With HSE12s+SOC, we obtain for HfWSi2C4(11-20) [P3m1] (8.0 Å film) (remark: doubtful: this k-mesh is coarse for a metal) a VBM depth below vacuum of 4.16 eV. Calculations on the (001) surface of Ba2MgO3 (barium magnesium oxide) [C2/c] (6.2 Å film) with HISS yield an electron affinity χ of 1.19 eV. With PBEsol, we obtain for the (11-20) surface of RuCo2PtAl4 [R-3m] (4.1 Å film) a workfunction of 4.80 eV. Calculations on Ga3NAsSb(100) [Imm2] (5.6 Å film) with HSE06 (remark: doubtful: it includes the strain energy of another functional's geometry) yield a specific surface energy of 0.51 J m-2. With MACE-MPA-0 (machine-learned potential), we obtain for ordered Mn3Si0.25Ge0.75 [Pm-3m] a V/N of 11.7 Å³ per atom. With MACE-MPA-0 (machine-learned potential), we obtain for the (100) surface of Mn2Fe intermetallic [C2/m] (17.3 Å film) a specific surface energy of 2.71 J m-2. With MVS, we obtain for the (010) surface of La5CoAu2 [Pbam] (18.6 Å film) a DOS within ~0.2 eV of EF of 1.008 states/eV per atom. With r2SCAN, we obtain for the (001) surface of LaAlGe2 (lanthanum aluminum germanide) [Cmcm] (11.8 Å film) an average nearest-neighbor distance of 2.685 Å, a geometric slab thickness excluding atomic radii of 9.880 Å and a shortest interatomic distance of 2.455 Å. Calculations on As substituting for N in Ca2NiN2 [I4/mmm] (1 in 12) with EV93 yield a calculated maximum gap around the Fermi energy of 0.260 eV and a calculated gap between the highest occupied and lowest unoccupied levels of 0.260 eV. Calculations on AgCu9 intermetallic [P4/mmm] with LDA yield a DOS within ~0.2 eV of EF of 0.287 states/eV per atom. Calculations on Al11InP2Sb10 [Amm2] with r2SCAN yield a hole effective mass (harmonic mean over directions) of 0.287 m₀ and an excess enthalpy over a mechanical mixture of Pmm2 In6PSb5 and Pmm2 Al6PSb5 of 0.187 meV/atom. Calculations on ordered Cd0.8Zn0.2Se(11-20) [R3m] (6.3 Å film) with r2SCAN+D3(BJ) (remark: doubtful: it includes the strain energy of another functional's geometry) yield a specific surface energy of 0.49 J m-2. With HSE06, we obtain for a neutral tungsten antisite on the tellurium site (site 6 of 7) in WV3SeTe7 [R3m] (36-atom cell) (remark: doubtful: the cells may be in different spin or electronic states, so their differences needn't come from the stated change) a DOS within ~0.4 eV of EF of 0.137 states/eV per atom, a spin polarization around the Fermi energy of 6.57 %, a net μ_spin per cell of 7.803 μB and a max. atomic spin moment ms of 1.543 μB. Calculations on the (0001) surface of Co3Ga2Al2 intermetallic [R-3m] (19.2 Å film) with HISS yield a workfunction of 4.83 eV. Calculations on the (10-10) surface of Ta2Ni3Ge (tantalum nickel germanide) [P63/mmc] (4.2 Å film) with HSE12 (remark: doubtful: it includes the strain energy of another functional's geometry) yield a specific surface energy of 2.56 J m-2. Calculations on a neutral magnesium antisite on the zinc site in ordered Mg0.5Zn0.5Rh [P4/mmm] (32-atom cell) with PBEsol yield a DOS within ~0.4 eV of EF of 0.840 states/eV per atom. With PBEsol, we obtain for K2NaCdF6 (potassium sodium cadmium fluoride) [I4/m] (remark: doubtful: the average over energy may be far from the value at the Fermi level itself, and can even change the other way) a DOS within ~0.4 eV of EF of 0.566 states/eV per atom. Calculations on a sheet of CoAsO4 [C2/m] (4 layers) with r2SCAN+D3(BJ) yield an electron affinity χ of 5.76 eV. With LDA, we obtain for Sc4TaN5 [Immm] a DOS within ~0.4 eV of EF of 0.199 states/eV per atom. With r2SCAN, we obtain for selenium substituting for bromine in NaIBr2 [P63/mmc] (1 in 16) a net μ_spin per cell of 1 μB and a max. atomic spin moment ms of 0.317 μB. Calculations on the (010) surface of MgBe2Se3 (magnesium beryllium selenide) [Cc] (11.5 Å film) with HSEsol yield an electron affinity χ of 2.77 eV. Calculations on As substituting for Nb in D022 NbAl3 [I4/mmm] (20% As) with r2SCAN yield a DOS within ~0.4 eV of EF of 0.225 states/eV per atom. Calculations on the (010) surface of Ta5Mo intermetallic [Cmmm] (13.8 Å film) with N12 yield a workfunction of 4.52 eV. Calculations on a neutral Rh vacancy in MgRh2Si [Fm-3m] (32-atom cell) with r2SCAN yield a mean outward displacement of first-shell atoms from the defect site of -0.110 Å and a largest displacement of a host atom of 0.250 Å.